Computed values

reaction Ni(CH3CH(CH3)NCHCHNC(CH3)CH3)(iPr-dad)* → Ni(iPr-dad)* + CH3CH(CH3)NCHCHNC(CH3)CH3* on Ni/Si-terminated NiSi(111), iPr-dad: 1,4-diisopropyl-1,4-diazabutadiene
functional: rev-vdW-DF2
remark: this method missed its lab check; close to its periodic image, so may depend on the cell's size; the barrier may be far too high, as the path may not begin at the reactant's lowest pose; no saddle was found on the path
energy of the proposed path's top above the adsorbed reactant: 0.79 eV

InGaZnO₄ (amorphous, quench rate = 270 K/ps), Ga atom (bonded to 4 O; 3.50 Å from the defect) at an O vacancy (charge +2; the missing O was bonded to 2 In and 1 Zn; nearest metals Zn at 2.0 Å, In at 2.0 Å, In at 2.6 Å, Ga at 3.1 Å and Ga at 3.2 Å)
functional: LAK on r2SCAN geometries
remark: such values missed their lab check; a learned potential made the glass
quadrupole coupling C_Q of ⁷¹Ga: 19.9 MHz

dissociation of adsorbed Co(CH₃C(O)CHC(CH₂)O) into Co* and CH₃C(O)CHC(CH₂)O* on Co(0001)
functional: harmonic transition-state theory on rev-vdW-DF2
remark: this method missed its lab check on barriers
log10 of the forward rate constant in s⁻¹ (200 °C): 4.9
log10 of the forward rate constant in s⁻¹ (300 °C): 6.2
log10 of the forward rate constant in s⁻¹ (400 °C): 7.1
log10 of the backward rate constant in s⁻¹ (300 °C, per site at unit coverages): 9.8

Rb2Zn5Sb4 (space group Cmcm), r2SCAN structure, axes b < a < c
functional: PBEsol
remark: without dispersion, so weakly bound layers or chains may lie too far apart; its Fermi surface is small, so slight doping could change this greatly; it has a gap, or nearly one, in some functional, so may be no metal
ballistic conductance per area (across the (111) plane): 0.0341 ×10¹⁵ S/m²

wurtzite AlN (space group P63mc), interstitial H, charge 0, spin 1/2, about C3v symmetry, nucleus: Al with 4 N at 1.89 Å, 3.8 Å from the atom with the most spin, mean of 3 alike
functional: DD-PBE0 on HSE06 geometries
remark: this charge is never the stable one; the isotropic part lacks core polarization
isotropic ²⁷Al hyperfine coupling a: 3.10 MHz
axial ²⁷Al hyperfine coupling b (A∥ = a + 2b): 0.59 MHz

appearance of I⁺ from gaseous TiClI under electron impact (co-products: TiCl + 2 e⁻)
functional: CCSD(T)//ωB97X-D3(BJ)
remark: not checked against measurements; includes a large, rough spin-orbit shift
thermochemical threshold energy at 0 K: 13.94 eV

gas-phase reaction HfCp2Me2 + H2O → HfCp2Me(OH) + CH4
functional: r2SCAN-D4//PBE0-D3(BJ)
remark: not checked against measurements; the barrier from the reactants' complex may be much higher
activation enthalpy at 298 K (one step, from separated reactants): 25.5 kJ/mol

ScAl₇N₈ (space group Cm), Zr on the Al site, an ordered alloy, on the 2a site with 4 N neighbours at a mean 1.91 Å
functional: DD-RSH-CAM
remark: this method missed its lab check on levels
emission width at 300 K (hole capture at charge 0): 0.63 eV

gas-phase dissociation CF3C≡CH → CF3 + C2H, parent molecule: 3,3,3-trifluoropropyne
functional: r2SCAN-D4//ωB97X-D3(BJ)
remark: not checked against measurements
bond dissociation energy at 0 K: 5.10 eV

Si-substituted wurtzite Al₀.₆₇Sc₀.₃₃N (cation-site fraction 18.8%) with compensating cation vacancies (cation-site fraction 6.25%), stress-free, one quasi-random Al20Sc16Si9N48 cell, single domain
functional: r2SCAN+rVV10
remark: not checked against measurements
piezoelectric constant e33: 2.58 C/m²
piezoelectric constant e31: -0.67 C/m²
piezoelectric constant e15: -0.19 C/m²
piezoelectric constant e31,f of a clamped film: -2.24 C/m²

HfO₂ on the In-terminated InP(001) surface, mean line of the regular P atoms inside the InP in a stack
functional: HSE06 ΔSCF
remark: one small model of the interface
core-level P 2p3/2 binding energy (from the valence band maximum of InP, calibrated to one measured line): 127.66 eV

gas-phase dissociative ionization e⁻ + MoMeF → MoMe + F⁺ + 2 e⁻
functional: CCSD(T)//ωB97X-D3(BJ)
remark: not checked against measurements
thermochemical threshold energy at 0 K: 22.48 eV

gaseous RhH(acac)Cl, acac: acetylacetonate
functional: ωB97X-D3(BJ)
dipole moment: 6.90 D

Al (space group Fm-3m), Au on Al's site at the intrinsic stacking fault on (111)
functional: RPBE on rescaled r2SCAN geometries (VASP)
remark: not checked against measurements
segregation energy (on the site nearest the fault plane, negative if bound): 0.010 eV
segregation energy (on the lowest site near the fault, negative if bound): -0.039 eV

bare tungsten(110), reaction HexSH → C6H13S* + H* (by C-H scission; HexSH = hexanethiol), 1.13 nm² cell
functional: r2SCAN+rVV10
remark: this method missed its lab check on barriers
activation barrier (from the adsorbed state): 0.63 eV
transition-state energy (relative to the separated reactants): -1.72 eV

InP (space group F-43m), ordered C-for-P substitution (1 per 8 P sites), neutral In8P7C cell of symmetry F-43m, in tension along [111], other stresses relaxed
functional: PBEsol
true tensile stress (at 1% tensile strain): 0.93 GPa
true tensile stress (at 2.5% tensile strain): 2.34 GPa
true tensile stress (at 5% tensile strain): 4.70 GPa
true tensile stress (at 7.5% tensile strain): 7.05 GPa
true tensile stress (at 10% tensile strain): 9.27 GPa
true tensile stress (at 12.5% tensile strain): 11.1 GPa

amorphous In-Zn mixed oxide with a molar In-to-Zn ratio of 1:2, O atom (bonded to 4 Zn; 3.19 Å from the defect) at interstitial H (charge -1; as a hydroxyl; nearest metals Zn at 2.5 Å, Zn at 2.5 Å, Zn at 2.7 Å, In at 2.9 Å and Zn at 3.1 Å)
functional: HSE06 on r2SCAN geometries
remark: such values missed their lab check; a learned potential made the glass; it may ionize in a larger cell; metals trap two of the electrons, and in HSE06 such forms are almost never as stable as charge +1; includes a lasting rearrangement of the glass; the sign means little, as η is near 1
quadrupole coupling C_Q of ¹⁷O: -1.05 MHz

a 3-atom Sn cluster on bare α-Al2O3(0001), lowest form found, unreacted with the surface
functional: PBEsol
remark: the same calculation in r2SCAN+rVV10 missed its lab check
binding energy per atom against isolated adatoms (positive if bound): 0.97 eV
energy to detach one atom as an isolated adatom: 1.82 eV

La-Nb co-doped m-HfO₂ (P21/c), 6.25 cat% La and 6.25 cat% Nb, clamped to the polar phase's (001) plane at 0% biaxial strain, in its own lowest orientation, one quasi-random Hf28La2Nb2O64 cell
functional: r2SCAN+rVV10
mean Bader charge of La: 2.14 e
mean Bader charge of Hf: 2.72 e
mean Bader charge of Nb: 2.87 e
mean Bader charge of O: -1.35 e

bcc Mo, Rh on a lattice site
functional: r²SCAN
remark: the same calculation in PBEsol missed its lab check
isotropic principal value of the elastic dipole (positive if it expands the crystal): -3.0 eV

antipolar orthorhombic Pbca Hf₀.₅Zr₀.₅O₂ with a cerium cation fraction of 6.25%, clamped to the polar phase's (111) plane at +2% biaxial strain, in its own lowest orientation, one quasi-random Hf15Zr15Ce2O64 cell
functional: r2SCAN+rVV10
remark: not checked against measurements
energy relative to the polar Pca21 film: -7.0 meV per formula unit

Rh (fcc) Σ67(972)[-111] STGB
functional: PBEsol
remark: the same calculation in r2SCAN missed its lab check
grain boundary energy: 1.716 J/m²

dimerized Si(100)-(2×1) slab with one Si–OH and one Si–H bond per dimer (all Si–OH on the same side of the row), band of the Si-H stretch of SiH bonded to three Si (4 modes per cell), 1.2 nm² cell
functional: PBEsol
remark: not checked against measurements
infrared intensity (per cell, field normal to the surface): 57 km/mol

Ba-substituted rocksalt MgO (4 Ba_Mg per 16-f.u. cell), one quasi-random cell, stress-free, space group P1, pseudocubic axes a ≤ b ≤ c
functional: PBEsol on r2SCAN+rVV10 geometries
remark: not checked against measurements; the rock-salt cell is probably only metastable; the rock-salt cell is partly reconstructed
mean Born effective charge of Ba along a: 2.56 e
mean Born effective charge of Ba along b: 2.87 e
mean Born effective charge of Ba along c: 2.50 e
mean Born effective charge of Mg along a: 2.01 e
mean Born effective charge of Mg along b: 1.95 e
mean Born effective charge of Mg along c: 1.98 e